Simulation summary

Within r²SCAN+rVV10, the reaction 1/2 F2(g) → F(surface) on 1L-MoS$_2$ after adsorption of 5.7 F/nm² (A = 1.40 nm² per surface cell) (remark: not checked against measurements; a rebuilt layer, which a real surface needn't reach; its electronic state is in doubt) is found to have an avg. reaction energy, zero to current coverage of -1.90 eV and an avg. reaction energy, initial coverage 2.9 nm⁻², final coverage as stated of -2.45 eV.
The reaction O(surface) + F2(g) → 2 F(surface) + 1/2 O2(g) on F-substituted m-ZrO$_2$($\bar{1}$11), initially bare, with 6.8 O per nm² removed and 2 F added for each (A = 1.33 nm² per surface cell) was studied in HSE06//r²SCAN+rVV10 (remark: not checked against measurements), where its avg. reaction energy, zero to current coverage equals -4.83 eV.
Within RPBE//r²SCAN+rVV10, the reaction 1/2 F2(g) → F(surface) on initially bare Si0.5Ge0.5(100), with buckled dimers (p(2×2)), after adsorbing 1.6 F per nm² (A = 1.23 nm² per surface cell) (remark: r2SCAN+rVV10 missed its lab check on metals; one random arrangement of the alloy) is found to have an avg. reaction energy, zero to current coverage of -4.11 eV.
Within r²SCAN+rVV10, the reaction 1/2 I2(g) → I(surface) on I-covered Ag(111) at a coverage of 10.4 I atoms/nm², starting from the clean surface (A = 0.86 nm² per surface cell) (remark: this method missed its lab check; a rebuilt layer, which a real surface needn't reach) is found to have an avg. reaction energy, zero to current coverage of -1.21 eV and an avg. reaction energy, initial coverage 7.0 nm⁻², final coverage as stated of -0.82 eV.